Crystal & Space group & Method & Remark & Net moment [μB per atom] \\
\hline
As$_{5}$N$_{2}$S$_{8}$Cl$_{5}$ & P1 & r²SCAN+D4 & - & 0.0 \\
Ag$_{2}$SmO$_{4}$ & I4$_{1}$/a & DFT-PBE & 4f moments left out & 0.1 \\